## CaBrCl (P2/m), (110) surface, 10.6 Å film
PBEsol results
surface energy: 0.29 J/m²